[hybrid DFT (HSE06)] Co3AlSi5 (C2/c), (110) surface, 9.7 Å film (remark: doubtful: it includes the strain energy of another functional's geometry): surface energy σ = 2.29 J/m2
[WC] In5GaP4Sb2 (Pm): calculated energy of the lowest unoccupied state relative to the highest occupied state = 0.000 eV
[DFT (r2SCAN)] Ge4 In1 Sr2 Zn3 (P4̄m2, No. 115): ΔHf = -0.39 eV/atom
[hybrid DFT (HSE06)] Ce1 Ga1 O3 (Pnma, No. 62): total magnetic moment per atom = 0.20 μ_B/atom
[hybrid DFT (HSE06)] Ba2 Bi2 In2 P1 (C2/m, No. 12), (010) facet, 10.8 Å slab: work function Φ = 3.49 eV
[DFT (r2SCAN)] La8 P4 Se3 (C2/m, No. 12): ΘD (elastic) = 282.1 K
[MACE-MPA-0 (machine-learned potential)] Hf2TiMo3N6 (P1), neutral N vacancy (site 1 of 2), 36-atom cell, from the pure elements: defect formation energy = 2.04 eV
[PBEsol+DMFT] Co2 Fe1 In1 N1 (P4/mmm, No. 123), oxygen substituting for nitrogen, 1 of 6 replaced: largest long-lived d-shell local moment in the paramagnetic state = 1.750 μB, largest unscreened (instantaneous) d-shell local moment = 2.269 μB
[DFT (r2SCAN)] Al1 N2 Ru1 Ti4 (P6̄m2, No. 187), (112̄0) facet, 4.4 Å slab: average nearest-neighbour interatomic distance = 2.152 Å, film thickness (nucleus to nucleus) = 2.888 Å, closest atom–atom distance = 1.926 Å
[DFT (PBEsol)] Al3 Ge2 Mn1 Y3 (P6̄2m, No. 189), (101̄0) facet, 6.0 Å slab (remark: not the ground state): calculated bandgap = 0.00 eV
[HSE12] Bi1 Ir1 Te1 (P2₁3, No. 198), (001) facet, 13.0 Å slab (remark: doubtful: it includes the strain energy of another functional's geometry): surface energy σ = 0.97 J/m2
[DFT (LDA)] alpha-cristobalite BeF₂, (001) facet, 9.9 Å slab: E_vac − E_CBM = 3.04 eV
[hybrid DFT (HSE06)] Cu1 Ga1 La1 Ni1 (R3m, No. 160), (112̄0) facet, 4.2 Å slab: work function Φ = 3.65 eV
[r2SCAN+rVV10] RhCoNiAl (I-4m2), neutral Ni vacancy, 32-atom cell (remark: doubtful): net magnetic moment of the simulation cell (spin only) = 21.14 μB
[r2SCAN+rVV10] Ge4SSe2Te (Pm), sheet, 2 layers: average nearest-neighbour interatomic distance = 2.521 Å, height difference Δz between the highest and lowest atoms = 8.355 Å, average layer spacing d_avg = 5.559 Å
[r2SCAN+rVV10] MnFePt2Ni4 (Pmm2), neutral Ni vacancy (site 4 of 4), 32-atom cell, from the pure elements (remark: doubtful: it includes the strain energy of another functional's geometry): defect formation energy = 2.12 eV
[DFT (PBEsol)] Au5 Ba4 Sr1 (P4/mmm, No. 123): volume per atom = 29.3 Å^3/atom
[MEAM (force field)] Co2 Mn1 Ni12 (C2/m, No. 12): G_Hill = 87.79 GPa, modulus of elasticity (Hill average) = 228.4 GPa, maximum phonon frequency at Γ (simulation cell) = 299.6 cm^-1, enthalpy of mixing ΔH_mix from the R3̄m end members CoNi₄ and MnNi₄ = -9.404 meV atom⁻¹, Poisson's ratio (Voigt–Reuss–Hill average) = 0.301, longitudinal wave velocity of the polycrystalline aggregate = 5.909 km/s
[DFT (PBEsol)] Ni2 O1 Ti4 (Fd3̄m, No. 227), iron substituting for nickel, 1 of 8 replaced: density of states within about 0.4 eV of the Fermi energy = 1.016 states/eV per atom, spin polarization around the Fermi energy = 1.40 %, net magnetic moment of the simulation cell (spin only) = 0.958 μB, highest spin moment of any atom = 0.115 μB
[optB86b-vdW] Al2 Mg1 Zn2 (I4/mmm, No. 139), (100) facet, 11.6 Å slab: work function Φ = 4.42 eV
[DFT (PBEsol)] As2 Ga1 Ni7 (I4/mmm, No. 139): elastic tensor component C33 = 231.3 GPa, elastic tensor component C44 = 99.98 GPa, Poisson's ratio (Voigt–Reuss–Hill average) = 0.341, longitudinal wave velocity of the polycrystalline aggregate = 5.667 km/s, transverse elastic wave velocity in the polycrystal = 2.787 km/s, ΘD (elastic) = 404.8 K
[DFT (PBEsol)] Al4 Co2 Ni1 Rh1 (R3̄m, No. 166), (101̄0) facet, 3.5 Å slab: total magnetic moment per atom = 0.02 μ_B/atom
[vdW-DF-cx] La8Ga6AlTl (Fmm2) (remark: doubtful: it includes the strain energy of another functional's geometry): ΔHf = -0.51 eV/atom
[HSE06+D3] S4 Sn1 Zr1 (C2/c, No. 15): me* = 0.62 m_e